Computed values

Within HSE06 on r2SCAN geometries, an O atom (of a hydroxyl; neighbours Ga at 1.95 Å (which has 4 O), Zn at 2.19 Å (4 O), In at 2.39 Å (6 O); H at 0.972 Å; 0.97 Å from the defect) at interstitial H (charge -1; as a hydroxyl; nearest metals In at 2.5 Å, Ga at 2.5 Å, Ga at 2.6 Å, Zn at 2.6 Å and In at 3.1 Å) in low-density amorphous InGaZnO₄ (5.53 g/cm³) (remark: such values missed their lab check; a learned potential made the glass; metals trap two of the electrons, and in HSE06 such forms are almost never as stable as charge +1; includes a lasting rearrangement of the glass) is found to have a NQCC C_Q for ¹⁷O of -5.97 MHz and a quadrupolar asymmetry of 0.35.